Computed values

Task: estimate the RPBE at r2SCAN's lattice result for the F$_{i}$-S$_{C}$ associate in 4H-SiC (4H host, defect with charge 0 and Cs point-group symmetry).
Answer: interatomic distance d_F–Si from the defect F, averaged over 3 adjacent Si atoms 1.936 Å